First-principles data

ScHf₄N₅ [C2/m], P on the N site (site 1 of 3), 1 in every 15 substituted by MACE-MPA-0 (machine-learned potential) -> substitution energy 2.39 eV
BaFeCoP₂ [I4̄m2], (100)-oriented surface, 5.6 Å thick layer by DFT-r2SCAN (remark: doubtful) -> work function 3.51 eV
CaAlSiO₄F [C2/c], Bi on the Si site, 1 in every 4 substituted by DFT-PBEsol -> net spin moment of the cell 1 μB, largest spin moment on one atom 0.234 μB
Ca₂Pd₄PAs₃ [P4̄m2] by r²SCAN+SOC -> density of states within about 0.4 eV of the Fermi level 0.441 states/eV per atom
Ag₂Al₆AsP₃Te₄ [Fmm2] by DFT-r2SCAN -> electron effective mass 0.40 m_e
Pd₃AgTe [P2₁/m], (010)-oriented surface, 4.7 Å thick layer by r²SCAN+SOC -> work function 4.43 eV
V₃GaN [Cmcm] by HLE17 -> density of states within about 0.4 eV of the Fermi level 0.831 states/eV per atom
K₂Ni₄Te₃Se [Amm2] by DFT-HSE06 (remark: doubtful: the cell and its end members may not have kept one structure) -> energy of mixing from KNi2Te2 and KNi2Se2 in the I4/mmm structure -32.00 meV/atom
CaSiF₆ [R3̄], neutral Ca vacancy, 32-atom supercell by DFT-r2SCAN -> net spin moment of the cell 2 μB, largest spin moment on one atom 0.205 μB
Hg₂AlGa₃Se₄Te₄ [C2] by DFT-HSE06 -> calculated band gap 1.55 eV
V₂NiRh [Cmcm] by PET-OMat-S (machine-learned potential) -> energy of mixing from VRh and VNi in the Cmmm structure -5.390 meV/atom
VIr2Zn [P4/mmm], (110) surface, 7.9 Å film by r²SCAN+SOC -> calculated band gap 0.00 eV
Ti₃Sb [I4/mcm], (101)-oriented surface, 9.3 Å thick layer by DFT-HSE06 -> work function 3.60 eV
TaNbCo₄ [Cmc2₁] by DFT-r2SCAN (remark: doubtful) -> magnetic moment 1.21 μB/atom
LaIr₂B₂C [I4/mmm], (100)-oriented surface, 3.8 Å thick layer by DFT-HSE06 -> calculated band gap 0.00 eV
Nb₃W [R3̄m], neutral W on the Nb site, Nb-rich limit, 32-atom supercell by DFT-PBEsol -> formation energy -0.03 eV
epsilon-InSe, Re on the In site (site 2 of 2), 1 in every 16 substituted by DFT (LDA) (remark: doubtful) -> net spin moment of the cell 0.000 μB, largest spin moment on one atom 0.000 μB
La₂PtSi₂ [C2/m] by TM (remark: doubtful: it includes the strain energy of another functional's geometry) -> formation energy -1.00 eV/atom
BaNi2As2O8 [R-3], Ir substituting for As, 1 in 8 by GW (G₀W₀@r²SCAN) -> calculated widest gap near the Fermi level 2.764 eV, calculated gap between filled and empty levels 2.764 eV
Ti₃Ru₄Al [Fmmm] by DFT-r2SCAN -> lattice constant a 6.083 Å, lattice constant b 6.089 Å, lattice constant c 12.19 Å, density 8.455 g/cm³, mean distance to the nearest neighbour 2.614 Å, mean distance from Ru to its 8 nearest neighbours 2.637 Å
Ni5Ge [Cmmm], (010) surface, 20.7 Å film by DFT-HSE06 (remark: doubtful: the cells may be in different spin or electronic states, so their differences needn't come from the stated change) -> density of states within about 0.2 eV of the Fermi level 0.268 states/eV per atom, spin polarisation near the Fermi level -2.43 %, largest spin moment on one atom 0.912 μB
Nb3Mo3AgAl [R3], neutral Nb-on-Mo antisite, 32-atom cell, from the pure elements by DFT-PBEsol -> formation energy 0.00 eV
MgIr₄Zn₂Ga [P4/mmm], Si on the Ga site, 1 in every 4 substituted by r²SCAN+SOC (remark: doubtful: it includes the strain energy of another functional's geometry) -> substitution energy -1.06 eV
Li₂ZnHfS₄ [P4̄2m] by SevenNet-0 (machine-learned potential) -> bulk modulus 39 GPa